Relaxed structures from a DFT study of the Ga vacancy at the perfect screw dislocation in GaAs (F-43m)

They can include metastable forms and reference structures, such as a clean host or a free molecule. Learned potentials proposed many of the starting structures, and made any amorphous part.

The defect in the dipole's cell (As288Ga287, net moment 1 μB), relaxed in r2SCAN:
575
Lattice="21.2493 -19.6576 2.0034 20.655 19.6576 -2.0062 0 0 16.0337" pbc="T T T"
Ga 30.107 10.234 -0.958
As 13.841 9.349 -0.763
Ga 13.839 6.894 -0.688
As 27.778 9.464 -0.742
As 25.466 6.186 -0.558
Ga 16.159 10.172 -0.607
Ga 23.126 10.26 -0.564
As 16.161 12.627 -0.572
Ga 25.432 13.558 -0.585
As 18.512 6.122 -0.511
Ga 20.822 6.963 -0.49
As 20.813 9.418 -0.531
As 23.117 12.716 -0.502
Ga 18.469 13.472 -0.473
Ga 18.541 3.67 -0.366
As 18.444 15.927 -0.323
Ga 20.742 16.783 -0.288
Ga 33.742 0.302 -0.011
As 20.654 19.232 -0.013
Ga 40.708 0.398 0.05
Ga 5.787 0.482 0.119
Ga 14.124 -2.955 0.382
Ga 27.979 -2.806 0.379
Ga 29.925 0.578 0.377
As 5.686 2.922 0.389
Ga 35.984 3.611 0.453
As 33.684 2.735 0.638
Ga 8.002 3.696 0.62
As 11.855 -3.882 0.697
As 8.008 6.163 0.728
As 30.407 -6.955 0.803
Ga 11.813 -6.298 0.78
Ga 31.29 6.948 0.918
As 10.336 9.403 0.966
As 31.292 9.407 0.996
As 9.461 -6.968 1.13
Ga 32.746 -6.241 1.13
As 32.769 -3.77 1.111
Ga 10.33 6.94 1.053
As 28.945 6.246 1.237
Ga 12.666 10.174 1.202
As 12.726 2.785 1.325
Ga 28.944 3.82 1.29
Ga 26.617 10.28 1.302
As 15.018 6.091 1.363
As 17.327 9.376 1.417
As 24.297 9.454 1.426
As 26.618 12.742 1.372
Ga 14.993 13.429 1.422
Ga 7.042 -2.768 1.534
Ga 15.031 3.633 1.513
As 21.991 6.155 1.524
Ga 17.333 6.92 1.469
Ga 24.302 6.998 1.453
Ga 19.64 10.214 1.473
As 19.63 12.669 1.526
Ga 21.939 13.513 1.527
As 4.741 -3.64 1.593
Ga 35.053 -2.953 1.601
As 26.657 2.917 1.578
As 10.712 -0.567 1.661
As 19.712 2.85 1.676
Ga 22.013 3.7 1.663
As 21.902 15.966 1.688
Ga 12.946 0.369 1.915
Ga 26.616 0.459 1.871
As 17.506 -0.453 2.019
As 34.858 -0.507 2.021
As 24.355 -0.392 1.988
Ga 2.278 0.438 2.015
Ga 19.8 0.403 1.965
As 6.956 -0.333 2.102
Ga 37.212 0.358 2.069
As 20 -16.809 2.309
Ga 22.305 -15.956 2.318
As 22.206 -3.689 2.28
Ga 17.573 -2.905 2.27
Ga 24.509 -2.831 2.314
As 19.927 -6.987 2.44
Ga 22.238 -6.141 2.439
As 15.272 -3.754 2.403
As 37.164 2.806 2.412
Ga 4.532 3.732 2.411
As 22.281 -13.501 2.45
Ga 17.626 -12.744 2.503
Ga 24.593 -12.664 2.518
As 17.621 -10.286 2.549
As 24.591 -10.205 2.542
Ga 19.935 -9.444 2.494
Ga 15.281 -6.208 2.541
As 15.31 -13.584 2.607
As 26.898 -6.912 2.586
As 29.196 -3.648 2.553
Ga 10.613 -2.914 2.616
Ga 26.905 -9.369 2.669
As 9.174 3.013 2.721
Ga 32.487 3.608 2.73
Ga 12.966 -9.481 2.769
As 12.971 -7.031 2.78
Ga 29.232 -6.143 2.757
As 30.239 0.479 2.944
As 32.46 6.078 2.857
Ga 31.543 -3.347 3.1
Ga 9.075 0.608 3.07
As 11.523 6.109 3.126
Ga 30.113 10.244 3.051
As 33.922 -7.027 3.18
Ga 8.29 -6.099 3.197
As 30.13 2.918 3.238
Ga 11.523 3.641 3.224
As 13.837 9.375 3.249
Ga 13.842 6.915 3.325
Ga 27.78 7.009 3.285
As 27.784 9.464 3.279
As 8.316 -3.628 3.369
Ga 16.158 10.185 3.405
Ga 23.123 10.252 3.445
As 16.151 12.639 3.445
Ga 25.428 13.549 3.416
As 18.505 6.111 3.498
As 25.467 6.187 3.452
Ga 20.816 6.956 3.518
As 20.809 9.412 3.477
As 23.115 12.708 3.505
Ga 18.462 13.478 3.538
As 36.244 -3.776 3.571
As 16.218 2.811 3.578
Ga 18.529 3.656 3.644
Ga 25.487 3.733 3.571
Ga 38.54 -2.91 3.706
Ga 3.546 -2.833 3.657
As 23.185 2.888 3.687
As 18.434 15.933 3.697
Ga 20.733 16.789 3.728
As 27.985 -0.297 3.83
As 38.459 -0.462 3.994
As 3.384 -0.394 4.001
As 20.965 -0.424 3.993
Ga 16.266 0.372 3.962
Ga 23.243 0.441 3.969
Ga 40.75 0.401 4.027
As 20.64 19.237 4.015
As 13.938 -0.483 4.066
Ga 5.652 0.44 4.082
Ga 34.079 0.481 4.195
As 23.478 -16.771 4.298
Ga 18.825 -16.003 4.348
As 18.74 -3.729 4.288
Ga 21.04 -2.874 4.254
Ga 18.762 -6.184 4.438
As 25.732 -3.608 4.371
Ga 14.08 -2.928 4.388
As 5.708 2.909 4.399
As 18.799 -13.545 4.486
As 25.762 -13.471 4.528
Ga 21.113 -12.697 4.464
As 21.109 -10.238 4.5
Ga 23.426 -9.392 4.532
As 16.453 -7.028 4.531
As 23.425 -6.93 4.467
Ga 28.061 -2.752 4.479
Ga 35.985 3.621 4.48
Ga 16.453 -9.484 4.57
Ga 25.744 -6.077 4.555
Ga 14.135 -12.779 4.655
Ga 28.077 -12.65 4.694
As 14.14 -10.324 4.723
As 28.08 -10.195 4.696
As 11.746 -3.664 4.682
As 33.629 2.818 4.701
Ga 7.997 3.836 4.679
As 30.41 -6.954 4.829
Ga 11.761 -6.149 4.779
As 7.988 6.259 4.752
Ga 30.408 -9.418 4.919
Ga 31.282 6.928 4.928
As 10.338 9.421 4.976
As 31.288 9.391 4.996
As 9.453 -6.948 5.145
Ga 32.744 -6.204 5.139
Ga 10.335 6.961 5.058
As 32.744 -3.727 5.212
As 28.97 6.127 5.226
Ga 12.659 10.213 5.209
Ga 26.606 10.288 5.306
As 12.72 2.735 5.363
Ga 28.969 3.655 5.389
As 15.012 6.075 5.369
As 17.325 9.373 5.424
As 24.294 9.448 5.434
As 26.602 12.74 5.382
Ga 14.98 13.458 5.438
Ga 7.061 -2.809 5.509
Ga 15.028 3.609 5.53
As 21.987 6.156 5.531
Ga 17.329 6.915 5.478
Ga 24.298 6.991 5.463
Ga 19.64 10.214 5.481
As 19.632 12.671 5.532
Ga 21.943 13.518 5.533
As 4.747 -3.656 5.593
Ga 35.082 -2.939 5.557
As 26.643 2.918 5.59
Ga 9.039 0.557 5.676
As 19.712 2.849 5.68
Ga 22.014 3.703 5.668
As 21.913 15.973 5.692
Ga 19.782 0.4 5.94
Ga 26.797 0.487 5.884
As 17.5 -0.463 5.965
As 6.831 -0.388 6.032
As 24.474 -0.378 5.965
As 35.093 -0.529 6.092
Ga 12.851 0.328 6.13
Ga 2.278 0.438 6.063
Ga 37.356 0.363 6.054
As 20.004 -16.809 6.316
Ga 22.308 -15.959 6.322
As 22.219 -3.68 6.289
Ga 17.563 -2.91 6.264
Ga 24.524 -2.821 6.322
Ga 22.243 -6.137 6.448
As 15.264 -3.763 6.383
As 37.177 2.801 6.423
Ga 4.529 3.731 6.393
As 22.288 -13.503 6.457
Ga 17.625 -12.742 6.515
Ga 24.6 -12.658 6.526
As 24.595 -10.202 6.55
Ga 19.936 -9.441 6.504
As 19.931 -6.983 6.452
Ga 15.278 -6.217 6.536
As 15.304 -13.577 6.63
As 17.621 -10.283 6.563
As 26.915 -6.91 6.594
As 29.266 -3.609 6.581
Ga 12.96 -9.488 6.743
Ga 26.914 -9.372 6.671
As 12.96 -7.032 6.726
As 9.169 2.872 6.653
Ga 29.236 -6.076 6.763
Ga 10.61 -3.015 6.829
As 31.695 -0.379 6.855
Ga 32.386 3.648 6.897
As 32.456 6.11 6.882
Ga 31.566 -2.766 7.144
As 10.696 -0.589 7.084
As 11.507 6.108 7.127
Ga 30.107 10.229 7.055
As 33.904 -6.981 7.205
Ga 8.269 -6.108 7.217
Ga 11.48 3.644 7.198
As 13.833 9.368 7.241
Ga 13.835 6.907 7.321
Ga 27.781 6.999 7.251
As 27.78 9.451 7.261
As 8.272 -3.651 7.409
As 30.096 2.854 7.38
Ga 16.153 10.185 7.409
As 16.149 12.64 7.447
Ga 25.432 13.557 7.431
As 18.513 6.122 7.507
As 25.469 6.176 7.454
Ga 20.823 6.963 7.528
As 20.813 9.418 7.487
Ga 23.127 10.26 7.452
As 23.117 12.716 7.515
Ga 18.46 13.477 7.543
As 36.202 -3.752 7.594
As 16.243 2.814 7.592
Ga 25.487 3.723 7.61
Ga 38.506 -2.909 7.721
Ga 3.561 -2.826 7.659
As 23.181 2.886 7.689
Ga 18.542 3.67 7.65
As 18.432 15.93 7.696
Ga 20.732 16.784 7.73
Ga 23.248 0.435 7.926
As 38.446 -0.464 8.049
As 3.483 -0.383 8.018
As 20.947 -0.419 7.977
As 27.818 -0.385 7.969
Ga 16.43 0.378 7.964
As 20.65 19.232 8.008
As 14.188 -0.506 8.054
Ga 33.678 0.3 8.069
Ga 40.726 0.4 8.058
Ga 5.787 0.483 8.137
As 23.472 -16.768 8.31
As 18.728 -3.72 8.291
Ga 21.031 -2.867 8.254
Ga 18.824 -15.996 8.356
Ga 18.755 -6.176 8.444
As 25.693 -3.659 8.383
Ga 14.124 -2.956 8.397
Ga 30.058 0.503 8.374
As 5.687 2.923 8.406
As 18.803 -13.542 8.493
As 25.764 -13.47 8.539
Ga 21.115 -12.7 8.468
As 21.107 -10.245 8.506
Ga 23.42 -9.403 8.539
As 16.443 -7.015 8.539
As 23.411 -6.95 8.475
Ga 27.999 -2.806 8.464
Ga 35.965 3.614 8.491
Ga 16.447 -9.473 8.581
Ga 25.724 -6.109 8.558
Ga 8.002 3.698 8.636
Ga 14.127 -12.75 8.679
Ga 28.071 -12.628 8.737
As 14.125 -10.285 8.732
As 28.077 -10.178 8.72
As 11.855 -3.884 8.712
As 33.667 2.749 8.705
As 8.009 6.165 8.744
As 30.408 -6.936 8.83
Ga 11.812 -6.299 8.795
Ga 30.407 -9.399 8.929
Ga 31.283 6.963 8.95
As 10.335 9.408 8.981
As 31.292 9.42 9.014
As 9.461 -6.972 9.143
Ga 10.329 6.946 9.068
Ga 32.719 -6.131 9.168
As 32.713 -3.669 9.205
As 28.938 6.263 9.249
Ga 12.663 10.191 9.206
As 12.726 2.785 9.34
Ga 28.949 3.842 9.342
Ga 26.621 10.272 9.312
As 15.017 6.094 9.37
As 17.324 9.38 9.431
As 24.299 9.452 9.439
As 26.62 12.736 9.384
Ga 14.978 13.456 9.44
Ga 15.03 3.635 9.525
As 21.995 6.153 9.539
Ga 17.332 6.924 9.484
Ga 24.307 6.996 9.467
Ga 19.638 10.217 9.489
As 19.626 12.672 9.541
Ga 21.935 13.514 9.543
As 4.74 -3.641 9.611
Ga 35.023 -2.917 9.604
Ga 7.04 -2.769 9.552
As 26.664 2.906 9.601
As 10.712 -0.568 9.678
As 19.713 2.849 9.691
Ga 22.016 3.697 9.678
As 21.896 15.967 9.705
Ga 12.947 0.369 9.931
Ga 26.614 0.434 9.907
As 17.51 -0.453 10.033
As 34.923 -0.484 10.019
As 24.344 -0.396 9.988
Ga 2.275 0.436 10.035
Ga 19.805 0.402 9.975
As 6.953 -0.334 10.121
Ga 37.224 0.373 10.064
As 20 -16.808 10.326
Ga 22.304 -15.955 10.334
As 22.197 -3.692 10.293
Ga 17.574 -2.904 10.285
Ga 24.498 -2.835 10.325
As 15.273 -3.751 10.418
As 37.167 2.814 10.435
Ga 4.53 3.73 10.427
As 22.281 -13.501 10.466
Ga 17.625 -12.742 10.522
Ga 24.593 -12.663 10.534
Ga 19.934 -9.444 10.51
As 19.924 -6.988 10.455
Ga 22.233 -6.144 10.453
As 15.311 -13.58 10.63
As 17.621 -10.284 10.566
As 24.592 -10.205 10.559
As 26.908 -6.907 10.604
Ga 15.283 -6.205 10.557
As 29.263 -3.622 10.573
Ga 10.614 -2.914 10.632
Ga 26.904 -9.36 10.685
As 9.173 3.012 10.737
Ga 12.968 -9.475 10.788
As 12.972 -7.025 10.796
Ga 29.233 -6.082 10.769
Ga 32.469 3.658 10.812
Ga 30.033 0.631 10.866
As 32.475 6.119 10.883
Ga 9.073 0.607 11.086
As 11.522 6.109 11.14
Ga 30.114 10.251 11.071
As 33.914 -7.015 11.184
Ga 8.291 -6.101 11.212
Ga 31.579 -2.851 11.218
Ga 11.522 3.641 11.24
As 30.126 3.023 11.298
Ga 13.843 6.911 11.334
Ga 27.78 7.019 11.305
As 13.838 9.369 11.252
As 27.784 9.471 11.297
As 8.317 -3.63 11.384
Ga 16.155 10.189 11.419
Ga 25.43 13.544 11.43
As 18.505 6.112 11.511
As 25.468 6.19 11.468
Ga 20.818 6.955 11.532
As 20.81 9.411 11.491
Ga 23.124 10.251 11.46
As 16.148 12.645 11.455
As 23.115 12.707 11.519
As 36.216 -3.752 11.59
As 16.217 2.813 11.592
Ga 25.488 3.735 11.581
Ga 18.458 13.483 11.553
Ga 38.513 -2.905 11.721
Ga 3.541 -2.835 11.674
As 23.185 2.889 11.703
Ga 18.53 3.656 11.658
As 18.425 15.937 11.709
Ga 20.724 16.79 11.745
As 27.918 -0.313 11.886
As 38.446 -0.457 12.008
As 3.379 -0.396 12.022
As 20.962 -0.424 12.007
Ga 16.27 0.373 11.977
Ga 23.238 0.44 11.973
Ga 40.736 0.399 12.048
As 20.626 19.237 12.037
As 13.941 -0.481 12.083
Ga 33.821 0.325 12.131
Ga 5.647 0.438 12.101
As 31.596 -0.606 12.205
As 23.476 -16.772 12.313
As 18.738 -3.727 12.304
Ga 21.036 -2.873 12.268
Ga 18.819 -15.999 12.365
As 25.699 -3.635 12.383
Ga 14.082 -2.926 12.405
Ga 28.001 -2.747 12.411
As 5.706 2.906 12.415
As 18.8 -13.542 12.503
As 25.76 -13.474 12.544
Ga 21.112 -12.698 12.481
As 21.105 -10.241 12.516
Ga 23.419 -9.399 12.546
As 16.455 -7.02 12.547
As 23.412 -6.941 12.482
Ga 18.763 -6.18 12.454
Ga 35.963 3.621 12.502
Ga 16.459 -9.474 12.588
Ga 25.726 -6.093 12.561
Ga 14.144 -12.757 12.679
Ga 28.074 -12.652 12.71
As 14.148 -10.306 12.741
As 28.077 -10.199 12.71
As 11.748 -3.661 12.699
As 33.662 2.764 12.699
Ga 7.994 3.832 12.695
As 30.413 -6.957 12.835
Ga 11.762 -6.146 12.797
As 7.985 6.254 12.767
Ga 30.403 -9.413 12.932
Ga 31.282 6.944 12.948
As 10.339 9.412 12.989
As 31.289 9.404 13.019
Ga 10.332 6.954 13.074
As 9.454 -6.943 13.162
Ga 32.756 -6.243 13.174
As 32.777 -3.824 13.211
Ga 12.672 10.164 13.232
As 28.959 6.171 13.27
Ga 26.606 10.289 13.326
As 12.72 2.735 13.379
Ga 28.956 3.706 13.38
As 15.012 6.075 13.384
As 17.326 9.371 13.436
As 26.602 12.741 13.401
Ga 7.061 -2.811 13.524
Ga 15.028 3.609 13.546
As 21.987 6.156 13.548
Ga 17.329 6.913 13.492
Ga 24.298 6.994 13.478
As 24.293 9.45 13.451
Ga 19.64 10.214 13.496
As 19.633 12.671 13.545
Ga 14.988 13.447 13.459
Ga 21.945 13.517 13.548
As 4.747 -3.659 13.607
Ga 35.047 -2.94 13.604
As 26.639 2.931 13.605
Ga 9.038 0.555 13.692
As 19.71 2.85 13.697
Ga 22.013 3.702 13.682
As 21.914 15.973 13.705
Ga 26.735 0.491 13.847
As 17.503 -0.46 13.983
As 35.069 -0.504 14.039
As 6.83 -0.39 14.049
As 24.436 -0.378 13.994
Ga 19.785 0.401 13.958
Ga 12.853 0.329 14.146
Ga 2.268 0.436 14.084
Ga 37.321 0.36 14.067
As 20.004 -16.81 14.33
Ga 22.305 -15.962 14.338
As 22.208 -3.683 14.307
Ga 17.565 -2.908 14.282
Ga 24.508 -2.822 14.327
As 15.265 -3.76 14.401
As 37.187 2.803 14.429
Ga 4.527 3.727 14.411
As 22.286 -13.506 14.473
Ga 17.625 -12.738 14.532
Ga 24.596 -12.664 14.543
Ga 19.936 -9.44 14.522
As 19.928 -6.983 14.469
Ga 22.239 -6.139 14.463
As 29.226 -3.642 14.548
As 15.312 -13.575 14.646
As 17.623 -10.28 14.58
As 24.589 -10.209 14.565
As 26.903 -6.926 14.604
Ga 15.28 -6.214 14.554
Ga 26.908 -9.384 14.685
As 12.962 -7.026 14.744
As 9.169 2.87 14.67
Ga 12.962 -9.48 14.762
Ga 29.223 -6.1 14.761
Ga 10.611 -3.015 14.846
Ga 32.434 3.62 14.825
As 32.458 6.092 14.889
Ga 31.548 -2.931 15.099
As 10.697 -0.589 15.101
As 31.637 -0.512 15.114
As 11.507 6.104 15.145
As 33.934 -7.049 15.21
Ga 8.27 -6.107 15.235
Ga 11.479 3.641 15.216
Ga 27.776 7.016 15.28
As 8.273 -3.65 15.426
As 30.112 2.866 15.372
As 36.214 -3.756 15.612
As 16.242 2.816 15.61
Ga 25.478 3.733 15.612
Ga 38.512 -2.91 15.743
Ga 3.562 -2.828 15.674
As 23.176 2.889 15.709
As 3.484 -0.384 16.033
As 20.942 -0.419 16.005
As 27.761 -0.387 15.963
Ga 16.43 0.38 15.982
Ga 23.239 0.439 15.954
As 14.189 -0.505 16.071
As 38.418 -0.465 16.066
As 23.47 -16.77 16.327
As 18.728 -3.72 16.311
Ga 21.031 -2.868 16.275
Ga 18.828 -15.995 16.37
As 25.681 -3.663 16.395
As 18.805 -13.542 16.509
Ga 21.115 -12.7 16.485
As 21.107 -10.245 16.524
As 23.408 -6.951 16.492
Ga 18.755 -6.176 16.463
As 25.761 -13.474 16.556
Ga 16.447 -9.474 16.597
Ga 23.42 -9.405 16.555
As 16.443 -7.016 16.558
Ga 25.721 -6.116 16.564
Ga 14.127 -12.753 16.685
As 14.125 -10.288 16.749
As 28.074 -10.186 16.735
Ga 28.069 -12.635 16.754
Ga 30.406 -9.419 16.943
